DFT results

Formula  Symmetry  System  Method  Outward relaxation of surface Te atoms relative to the slab center [angstrom]
rhombohedral Bi$_2$GeTe$_4$  No. 166  (0001) face, outermost layer Te, subsurface Bi  r2SCAN+rVV10  0.00